1. ordered GaAl0.5In0.5O3 (Cm, No. 8): GGA-PBEsol ΔH_mix relative to GaAlO3 (Cm) and GaInO3 (Cm) -17.14 meV/atom